| Compound | Symmetry | System | Method | Remark | Result |
|---|---|---|---|---|---|
| Hf-site La near the a-HfO₂/a-SiO₂ interface | - | 0.4 Å into the amorphous SiO2 from interface 2, at a site bonded to 7 O, Fermi level at the VBM of amorphous HfO2, against double hcp La and hcp Hf | r2SCAN meta-GGA | one site in one model; not checked against measurements | defect formation energy E_f for q = -1 2.24 eV |
| intermetallic Al₆Re | Cmcm | off-center Cl on the Re site | LAK + defect scattering theory | not checked against measurements; only the initial slope, as a whole at.% may add far less; may depend on the cell's size | direction-averaged residual resistivity per atomic percent in the dilute limit 162 μΩ cm per at.% |
| reaction CuI* + Al* → AlI* + Cu* on Cu(111) | - | - | harmonic transition-state theory on rev-vdW-DF2 | this method missed its lab check on barriers; the saddle is only one stage's, and another may be higher; a lower minimum lies just before the saddle; DFT didn't follow the whole path | log10 of the site-normalized forward rate constant in s⁻¹ at unit coverages, 200 °C 13.0; log10 of the site-normalized forward rate constant in s⁻¹ at unit coverages, 300 °C 13.0; log10 of the site-normalized forward rate constant in s⁻¹ at unit coverages, 400 °C 12.9 |
| niobium nitride (Nb₄N₃) | I4/mmm | Cl hopping between interstitial positions, on the way Cl takes a site of N and pushes that atom out | r2SCAN meta-GGA | not checked against measurements; the small cell strains the saddle, raising its energy; a lower path may have been missed | 3D migration energy barrier Em without zero-point correction 4.12 eV; migration energy for three-dimensional diffusion including zero-point energy 4.12 eV |
| Si–N bond cleavage in water of the SiRN model cluster Si(SiH₃)₂(NH₂)–NHSiH₃ by OH⁻ | - | 3 further explicit waters, etchant at 1 mol/L, associative path | r²SCAN-D4/SMD//B3LYP-D4 | this method missed its lab check | ΔGRC relative to isolated reactants (T = 25 °C) 20.2 kJ/mol; first transition-state free energy referenced to the reactants at infinite separation (silicon–oxygen bond formation, 25 °C) 39.9 kJ/mol; Gibbs free energy at 25 °C of adduct intermediate Int1 referenced to the infinitely separated reactants 12.4 kJ/mol; relative Gibbs energy of TS2 (hydrogen transfer, 25 °C, separated reactants as zero) 25.6 kJ/mol; ΔG(separated reactants → adduct Int2) at 25 °C 4.8 kJ/mol; free energy of the Si–O bond-forming transition state TS3 relative to the isolated reactants at 25 °C 47.1 kJ/mol |
| the product complex of the gas-phase ligand exchange NiHCl + AlH3 → NiH2 + AlH2Cl | - | triplet | PBE0-D3(BJ)//ωB97X-D3(BJ) | not checked against measurements | enthalpy relative to the separated reactants at 298 K -175.8 kJ/mol |
| α-cristobalite SiO₂(101) with OSiMe3 and OH coverages of 2.4 and 2.4 nm⁻² | - | C atom (in a molecule with no bond to the surface; bonded to 2 H, C and Si) of intact adsorbed Si(nPr)(OMe)3, coverage 0.61 per nm² | r²SCAN on r²SCAN+rVV10 geometries | one of several forms of this termination | net Bader charge of the carbon atom in the ground state -0.71 e; Bader charge on core-ionised C, counting the hole's positive charge -1.40 e; screening electrons gained by the adsorbate with the core hole (Bader count, which overstates charge transfer) 0.06 |
| CuAl2 | I4/mcm | (100) surface, C16 structure, 18.0 Å slab, relaxed in the 1×1 cell, a cut that shares one atomic plane's atoms between the two sides, with Al outermost on both sides, on one of the slab's two faces, for the Al atom 1.50 Å below the outermost atom | r2SCAN meta-GGA | - | outward relaxation relative to the bulk-terminated position 0.07 angstrom; displacement parallel to the surface from the ideal bulk site 0.04 angstrom; net Bader charge 1.11 e; minimum Al-Cu distance 2.522 angstrom |
| rock salt ZnO with Se on 8.33% of the anion sites | - | stress-free, Zn48O44Se4 cell | r²SCAN+rVV10 | not checked against measurements | cell length a 4.404 angstrom |
| pristine m-HfO₂(1̄11) surface | - | band of the symmetric C-H stretch of CH3 bonded to N (the lower in wavenumber of 2 such; 2 modes per cell) at the reacting site after the step SiMe2(NMe2)2 → SiMe2(NMe2)* + NMe2*, 1.3 nm² cell | rev-vdW-DF2 | such values missed their lab check in r2SCAN+rVV10; the product may have lower forms | mean harmonic wavenumber weighted by IR intensity 2828 cm⁻¹ |
| lanthanum substituted on the hafnium site at the 180° domain wall on (010) in ferroelectric Pca2_1 Hf₀.₅Zr₀.₅O₂ | - | with the tetragonal pattern kept and the polar layers in register, cations ordered in planes that alternate along c, at -1% biaxial strain across the polar axis, charge -1, defect at (0, 0, 0) of the non-polar parent's cell, one defect per 53 Å² of wall | r²SCAN+rVV10 | not checked against measurements; the wall slides freely from some places; the wall is held partway through a step, so it depends on the defects' spacing; uncorrected for its images' field, which can attract the wall | binding energy of the defect to the domain wall, positive for attraction 0.326 eV |
| pristine GaP(110) surface | - | etch step *PH + HF(g) → F (on 1 Ga) + *PH-H (HF splitting its H-F bond; once the site has reacted with 1 HF), 1.25 nm² cell | transition-state theory on RPBE//r²SCAN+rVV10 | not checked against measurements; a higher saddle may lie on the way | log10 of the rate per empty site in s⁻¹ for gas-phase reactant at 1 Torr crossing the barrier at 250 °C -2.8; log10 of the rate per empty site in s⁻¹ for gas-phase reactant at 1 Torr crossing the barrier at 600 °C -0.5; log10 k (k in s⁻¹) at 25 °C, starting from the adsorbed state -5.6; log10 k (k in s⁻¹) at 250 °C, starting from the adsorbed state 2.4; log10 k (k in s⁻¹) at 600 °C, starting from the adsorbed state 6.8 |